{"compound": "Au₃Sb₂", "space_group": "R3̄m, no. 166", "method": "r2SCAN", "incompressibility [GPa]": 98}
{"compound": "NiInB₂O₆", "space_group": "P1̄, no. 2", "method": "r²SCAN+U", "n(Ni 3d) per atom summed over filled states": 8.0, "occupied Ni 3d band center relative to the valence band maximum [eV]": -3.29, "n(In 5s) per atom summed over filled states": 0.5, "occupied In 5s band center relative to the valence band maximum [eV]": -5.81, "n(In 5p) per atom summed over filled states": 0.7, "occupied In 5p band center relative to the valence band maximum [eV]": -4.29}